DFT results

Calculations on a neutral O vacancy in Sc3IrO6 in R-3 (O-rich) with r²SCAN yield a formation energy of 4.35 eV.
Calculations on C$_{5}$H$_{3}$NI$_{2}$ in Fmm2 with r2SCAN+rVV10 yield a shear modulus of 5 GPa and a Young's modulus of 13 GPa.
With HSEsol, we obtain for ordered Mg$_{0.0625}$Cd$_{0.5}$Zn$_{0.4375}$Te$_{0.75}$Se$_{0.25}$ in P1 a theoretical band gap of 1.74 eV.
With r²SCAN, we obtain for Sc$_{5}$Al in Cmcm (remark: the magnetic order is undecided) a largest atomic moment of 0.44 μB, a magnetisation of 0.23 T, a size of the spin polarisation at Fermi level of 2 % and a lead of parallel spins over the best other order of 2 meV per magnetic atom.
With HSE, we obtain for GdCuS$_{2}$ in P2$_{1}$/c a theoretical least direct gap of 2.19 eV and a theoretical band gap with spin-orbit coupling of 2.19 eV.
With r²SCAN, we obtain for ordered CuAlSe$_{0.5}$S$_{1.5}$ in C2 a volume of 19.1 Å³/atom.
With r2SCAN+rVV10, we obtain for CdGaSbTe in R3m a formation energy of -0.32 eV/atom.
Calculations on the (100) face of Ga$_{3}$O$_{3}$N in Imm2 with r²SCAN yield a surface energy of 1.55 J/m2.